Compound	Symmetry	Method	Result
Nb₄O₅	P4₂/nmc	DFT (r2SCAN)	mean atoms-in-molecules (AIM) charge on Nb 1.62 e; mean atoms-in-molecules (AIM) charge on O -1.29 e
Ag₂In₈Sn	P1̄	DFT (r2SCAN)	mean atoms-in-molecules (AIM) charge on Ag -0.43 e; mean atoms-in-molecules (AIM) charge on In 0.13 e; mean atoms-in-molecules (AIM) charge on Sn -0.15 e
half-Heusler RhSbTh	-	r2SCAN+rVV10	mean atoms-in-molecules (AIM) charge on Th 1.76 e; mean atoms-in-molecules (AIM) charge on Rh -1.13 e; mean atoms-in-molecules (AIM) charge on Sb -0.63 e
Na₃PuS₆V₂	C2/m	DFT (r2SCAN)	mean atoms-in-molecules (AIM) charge on Na 0.86 e; mean atoms-in-molecules (AIM) charge on Pu 1.86 e; mean atoms-in-molecules (AIM) charge on V 1.48 e; mean atoms-in-molecules (AIM) charge on S -1.23 e
GdKO₁₂P₄	C2/c	DFT (r2SCAN)	mean atoms-in-molecules (AIM) charge on K 0.91 e; mean atoms-in-molecules (AIM) charge on Gd 2.36 e; mean atoms-in-molecules (AIM) charge on P 3.88 e; mean atoms-in-molecules (AIM) charge on O -1.56 e
NSnSr	P4/nmm	DFT (r2SCAN)	mean atoms-in-molecules (AIM) charge on Sr 1.47 e; mean atoms-in-molecules (AIM) charge on Sn 0.26 e; mean atoms-in-molecules (AIM) charge on N -1.73 e
In₁₁La₃Pd	P4/mmm	DFT (r2SCAN)	mean atoms-in-molecules (AIM) charge on La 1.23 e; mean atoms-in-molecules (AIM) charge on Pd -0.88 e; mean atoms-in-molecules (AIM) charge on In -0.26 e
CoLa₂Si	P2₁/m	DFT (r2SCAN)	mean atoms-in-molecules (AIM) charge on La 1.13 e; mean atoms-in-molecules (AIM) charge on Co -1.06 e; mean atoms-in-molecules (AIM) charge on Si -1.20 e
NbRh₃Ti₄	P4/mmm	DFT (r2SCAN)	mean atoms-in-molecules (AIM) charge on Ti 1.28 e; mean atoms-in-molecules (AIM) charge on Nb -0.64 e; mean atoms-in-molecules (AIM) charge on Rh -1.49 e
K₃O₆OsSr₂	C2/m	DFT (r2SCAN)	mean atoms-in-molecules (AIM) charge on K 0.81 e; mean atoms-in-molecules (AIM) charge on Sr 1.56 e; mean atoms-in-molecules (AIM) charge on Os 2.23 e; mean atoms-in-molecules (AIM) charge on O -1.30 e
B₂CrRh₅Sc₂	P4/mbm	DFT (r2SCAN)	mean atoms-in-molecules (AIM) charge on Sc 1.65 e; mean atoms-in-molecules (AIM) charge on Cr 0.82 e; mean atoms-in-molecules (AIM) charge on Rh -0.79 e; mean atoms-in-molecules (AIM) charge on B -0.09 e
BaIr3Si2	P6/mmm	DFT (r2SCAN)	mean atoms-in-molecules (AIM) charge on Ba 1.29 e; mean atoms-in-molecules (AIM) charge on Ir -1.07 e; mean atoms-in-molecules (AIM) charge on Si 0.95 e
AgF₁₂Rh₂	P1̄	r2SCAN+rVV10	mean atoms-in-molecules (AIM) charge on Ag 1.30 e; mean atoms-in-molecules (AIM) charge on Rh 2.28 e; mean atoms-in-molecules (AIM) charge on F -0.49 e
SrAg4In	F-43m	DFT (r2SCAN)	mean atoms-in-molecules (AIM) charge on Sr 1.35 e; mean atoms-in-molecules (AIM) charge on Ag -0.31 e; mean atoms-in-molecules (AIM) charge on In -0.10 e
FFeNbO₃	P2₁/m	r2SCAN+U	mean atoms-in-molecules (AIM) charge on Fe 1.54 e; mean atoms-in-molecules (AIM) charge on Nb 2.86 e; mean atoms-in-molecules (AIM) charge on O -1.20 e; mean atoms-in-molecules (AIM) charge on F -0.79 e
Ag7TaS6	Cm	DFT (r2SCAN)	mean atoms-in-molecules (AIM) charge on Ag 0.39 e; mean atoms-in-molecules (AIM) charge on Ta 2.03 e; mean atoms-in-molecules (AIM) charge on S -0.80 e
Cl₂IInSn	P1	r2SCAN+rVV10	mean atoms-in-molecules (AIM) charge on In 0.74 e; mean atoms-in-molecules (AIM) charge on Sn 1.18 e; mean atoms-in-molecules (AIM) charge on I -0.49 e; mean atoms-in-molecules (AIM) charge on Cl -0.71 e
C₇H₁₅NO₄	P2₁	r2SCAN+rVV10	mean atoms-in-molecules (AIM) charge on C 0.46 e; mean atoms-in-molecules (AIM) charge on H 0.19 e; mean atoms-in-molecules (AIM) charge on O -1.26 e; mean atoms-in-molecules (AIM) charge on N -1.02 e
BaSr₁₁	P4/mmm	DFT (r2SCAN)	mean atoms-in-molecules (AIM) charge on Ba 0.47 e; mean atoms-in-molecules (AIM) charge on Sr -0.04 e
tritin tetroxide	P2₁/c	r2SCAN+rVV10	mean atoms-in-molecules (AIM) charge on Sn 1.76 e; mean atoms-in-molecules (AIM) charge on O -1.32 e
chromium antimony trisulfide	Pnma	r2SCAN+rVV10	mean atoms-in-molecules (AIM) charge on Cr 1.40 e; mean atoms-in-molecules (AIM) charge on Sb 1.28 e; mean atoms-in-molecules (AIM) charge on S -0.90 e
Na2HfReO6	I4/m	DFT (r2SCAN)	mean atoms-in-molecules (AIM) charge on Na 0.90 e; mean atoms-in-molecules (AIM) charge on Hf 2.67 e; mean atoms-in-molecules (AIM) charge on Re 2.93 e; mean atoms-in-molecules (AIM) charge on O -1.23 e
Co₉EuSi₂	I4₁/amd	DFT (r2SCAN)	mean atoms-in-molecules (AIM) charge on Eu 1.36 e; mean atoms-in-molecules (AIM) charge on Co -0.19 e; mean atoms-in-molecules (AIM) charge on Si 0.16 e
F₇HgTlZr	Cmcm	DFT (r2SCAN)	mean atoms-in-molecules (AIM) charge on Tl 0.93 e; mean atoms-in-molecules (AIM) charge on Hg 1.41 e; mean atoms-in-molecules (AIM) charge on Zr 2.88 e; mean atoms-in-molecules (AIM) charge on F -0.74 e
BaGa₂Pd₂Sr	P3̄m1	DFT (r2SCAN)	mean atoms-in-molecules (AIM) charge on Ba 1.22 e; mean atoms-in-molecules (AIM) charge on Sr 1.38 e; mean atoms-in-molecules (AIM) charge on Pd -1.14 e; mean atoms-in-molecules (AIM) charge on Ga -0.16 e
Al₅Sc₂Zn	Pbam	DFT (r2SCAN)	mean atoms-in-molecules (AIM) charge on Sc 1.29 e; mean atoms-in-molecules (AIM) charge on Zn -0.81 e; mean atoms-in-molecules (AIM) charge on Al -0.35 e
AlMgPt₂	Fm3̄m	DFT (r2SCAN)	mean atoms-in-molecules (AIM) charge on Mg 1.64 e; mean atoms-in-molecules (AIM) charge on Pt -1.86 e; mean atoms-in-molecules (AIM) charge on Al 2.08 e
Ni8Pt2Zn	C2/m	DFT (r2SCAN)	mean atoms-in-molecules (AIM) charge on Ni 0.10 e; mean atoms-in-molecules (AIM) charge on Pt -0.55 e; mean atoms-in-molecules (AIM) charge on Zn 0.31 e
Cl₆KPuU	P3̄1c	r2SCAN+U	mean atoms-in-molecules (AIM) charge on K 0.89 e; mean atoms-in-molecules (AIM) charge on U 2.10 e; mean atoms-in-molecules (AIM) charge on Pu 1.63 e; mean atoms-in-molecules (AIM) charge on Cl -0.77 e
AgSb₂	P3̄m1	r2SCAN+rVV10	mean atoms-in-molecules (AIM) charge on Ag -0.10 e; mean atoms-in-molecules (AIM) charge on Sb 0.05 e
Co₂La₃Sn₄	C2/m	DFT (r2SCAN)	mean atoms-in-molecules (AIM) charge on La 1.38 e; mean atoms-in-molecules (AIM) charge on Co -0.33 e; mean atoms-in-molecules (AIM) charge on Sn -0.87 e
n = 3 Ruddlesden–Popper O₁₀Sr₄Ti₃	-	DFT (r2SCAN)	mean atoms-in-molecules (AIM) charge on Sr 1.61 e; mean atoms-in-molecules (AIM) charge on Ti 2.33 e; mean atoms-in-molecules (AIM) charge on O -1.34 e